Formula; Symmetry; Case; Functional; Remark; Result
La5FeAg2; -; thin (010)-oriented layer, about 12 Å thick (on the ordered crystal's own axes), with Y for the outermost La; HSE12s; -; calculated VBM–CBM gap 0.00 eV
Sc3Se; Cmcm; -; DFT-r2SCAN; -; atomic volume 21.3 A^3/atom
cubic Ca2BiO4; Fd-3m; Vac_Ca^{0} defect, 56-atom cell, from the pure elements; DFT (LDA); doubtful: it includes the strain energy of another functional's geometry; defect formation enthalpy ΔHf 7.25 eV
tetragonal ordered K0.5Na0.5AlSi; P4mm; Sn_Al defect, 1 in 16; DFT-PBEsol; -; calculated HOMO-LUMO gap 0.000 eV
cubic MgYAuCu(110) surface; F-43m; 4.7 Å film; DFT-r2SCAN; -; density of states within about 0.2 eV of the Fermi energy 0.876 states/eV per atom
Zr10Ga3Bi3; P-62m; neutral Bi-on-Zr antisite (next to 3 Bi, 2 Ga and 10 Zr), 32-atom cell, from the pure elements; DFT-HSE06; doubtful: it includes the strain energy of another functional's geometry; defect formation enthalpy ΔHf 2.20 eV
YCo2BGe; I4mm; (100) surface, 7.4 Å film; vdW-DF3-opt1; -; work function 3.93 eV
SrScIn; -; (100) film, about 7 Å thick (on the ordered crystal's own axes), with Sn for the outermost In; DFT-PBEsol; -; density of states within about 0.2 eV of the Fermi energy 1.080 states/eV per atom
La2Rh3Zn; R-3m; neutral Rh vacancy, 24-atom cell, from the pure elements; DFT-r2SCAN; -; defect formation enthalpy ΔHf 1.82 eV
orthorhombic BeGePAs; I2_12_12_1; Be_As^{0} defect, 64-atom cell; DFT-HSE06; -; "calculated largest energy gap near the Fermi level 0.446 eV; calculated HOMO-LUMO gap 0.446 eV; total spin magnetic moment of the cell 1 Bohr magnetons; largest local spin magnetic moment μ_spin 0.176 Bohr magnetons"
rhombohedral SrMg4AgZn2; R-3m; -; DFT-HSE06; -; density of states within about 0.4 eV of the Fermi energy 0.352 states/eV per atom
rhombohedral ordered Rb2Se0.5Te0.5; R-3m; Se_Te^{0} defect, 24-atom cell; evGW0@r2SCAN; -; "calculated largest energy gap near the Fermi level 3.361 eV; calculated HOMO-LUMO gap 3.361 eV"
trigonal TlCdCrCl6; P312; Cl_i^{0} defect, 27-atom cell; DFT-r2SCAN; -; "total spin magnetic moment of the cell 8 Bohr magnetons; largest local spin magnetic moment μ_spin 2.770 Bohr magnetons"
hexagonal Y2Ni2Te; P-6m2; Vac_Te^{0} defect, 35-atom cell, from the pure elements; r2SCAN+rVV10; doubtful: it includes the strain energy of another functional's geometry; defect formation enthalpy ΔHf 3.60 eV
tetragonal MoIr2(001) surface; I4_1/amd; 5.8 Å film; r2SCAN+SOC; -; work function 4.95 eV
orthorhombic BaMg5Ga2(100) surface; Immm; 11.2 Å film; DFT-HSE06; -; calculated VBM–CBM gap 0.00 eV
monoclinic Cs2BaSn2S4; C2/m; Vac_Cs^{0} defect, 27-atom cell, from the pure elements; rev-vdW-DF2; doubtful: it includes the strain energy of another functional's geometry; defect formation enthalpy ΔHf 2.53 eV
cubic TiVWMn; F-43m; Li_Mn defect, 1 in 8; r2SCAN-L; doubtful: it includes the strain energy of another functional's geometry; ΔE_sub 2.08 eV
YAlC; Cmcm; (110) surface, 9.7 Å film; DFT-r2SCAN; -; surface energy γ 2.16 J/m2
orthorhombic K3NbO2S2(110) surface; Fmm2; 10.3 Å film; MACE-MPA-0 (machine-learned potential); -; surface energy γ 0.28 J/m2
monoclinic Ag5Cu6Al; Cm; Vac_Cu^{0} defect (site 5 of 6), 36-atom cell, from the pure elements; DFT-HSE06; doubtful: it includes the strain energy of another functional's geometry; defect formation enthalpy ΔHf 0.81 eV
orthorhombic CdSnPSb; I2_12_12_1; vanadium substituting for Sn, 1 in 8; rMS-RPBEl; doubtful: it includes the strain energy of another functional's geometry; ΔE_sub 0.63 eV
rhombohedral HfSe2; R-3m; two-dimensional crystal, 1 layer; HSE06+D3; -; cleaving energy 0.22 J/m2
monoclinic La2PdNiCu(010) surface; P2_1/m; 14.5 Å film; DFT-r2SCAN; -; density of states within about 0.2 eV of the Fermi energy 0.707 states/eV per atom